Q: What does r²SCAN give for the indium–boron complex (In_Ga–B_Ga) in gallium monoarsenide (GaAs)?
A: The binding energy (positive if they attract) (B_Ga(0) + In_Ga(0) → B_Ga–In_Ga(0)) is 0.05 eV.

Task: estimate the HSE result for the yttrium–tungsten complex (Y_Hf–W_Hf) in monoclinic ordered Hf0.5Zr0.5O2 in Pc (chemically ordered alloy).
Answer: binding energy (positive if they attract) (Fermi level at mid-gap) 0.44 eV and binding energy (positive if they attract) (between neutral defects) 3.08 eV

Task: estimate the r²SCAN result for Si on N's site next to Ti on Si's site in β-Si3N4 in P63/m.
Answer: binding energy (positive if they attract) (Si_N(+2) + Ti_Si(0) → Si_N–Ti_Si(+2)) 1.62 eV, binding energy (positive if they attract) (Si_N(+1) + Ti_Si(0) → Si_N–Ti_Si(+1)) 0.36 eV, binding energy (positive if they attract) (Si_N(+1) + Ti_Si(-1) → Si_N–Ti_Si(0)) 1.58 eV and binding energy (positive if they attract) (Si_N(-1) + Ti_Si(-1) → Si_N–Ti_Si(-2)) -0.11 eV

Task: estimate the PBE0 result for the vacancy–titanium complex (V_Hf–Ti_Hf) in m-hafnium dioxide (remark: Ti_Hf–v_Hf(-4) may not be converged; Ti_Hf–v_Hf can rearrange into a lower defect; v_Hf(-4) may not be converged).
Answer: binding energy (positive if they attract) (Ti_Hf(0) + v_Hf(-4) → Ti_Hf–v_Hf(-4)) 0.67 eV

Task: estimate the r²SCAN result for Al on Zn's site next to Hf on In's site in InGaZnO4 in P2/m (an ordered alloy).
Answer: binding energy (positive if they attract) (Al_Zn(+1) + Hf_In(+1) → Al_Zn–Hf_In(+2)) -0.19 eV

Task: estimate the HSE result for Nb on Zr's site next to Sr on Zr's site in monoclinic ZrO2 in P21/c (remark: the host may rearrange around Nb_Zr–Sr_Zr(+2); a lower state of Nb_Zr–Sr_Zr(+2) may be missing; the host may rearrange around Sr_Zr(+2)).
Answer: binding energy (positive if they attract) (Fermi level at the host's own trapped hole's level) 0.29 eV

Task: estimate the r²SCAN result for the magnesium–lithium complex (Mg_Al–Li_Al) in aluminium nitride (AlN).
Answer: binding energy (positive if they attract) (Li_Al(+1) + Mg_Al(0) → Li_Al–Mg_Al(+1)) 0.11 eV, binding energy (positive if they attract) (Li_Al(0) + Mg_Al(0) → Li_Al–Mg_Al(0)) 0.38 eV, binding energy (positive if they attract) (Li_Al(0) + Mg_Al(-1) → Li_Al–Mg_Al(-1)) 0.18 eV, binding energy (positive if they attract) (Li_Al(-1) + Mg_Al(-1) → Li_Al–Mg_Al(-2)) -0.32 eV and binding energy (positive if they attract) (Li_Al(-2) + Mg_Al(-1) → Li_Al–Mg_Al(-3)) -1.18 eV

Task: estimate the HSE result for the boron–boron complex (B_Si–B_Si) in elemental silicon (Si).
Answer: binding energy (positive if they attract) (Fermi level at the valence band's top) -0.51 eV, binding energy (positive if they attract) (Fermi level at mid-gap) -1.06 eV, binding energy (positive if they attract) (Fermi level at the conduction band's bottom) -1.06 eV and binding energy (positive if they attract) (between neutral defects) -0.51 eV